First-principles data

At the r²SCAN+rVV10 level, zinc blende GaN with Nd on 25% of the cation sites (stress-free, one quasi-random Ga36Nd12N48 cell) shows a Bader charge of Ga (average) of 1.60 e, a Bader charge of Nd (average) of 1.85 e and a Bader charge of N (average) of -1.66 e.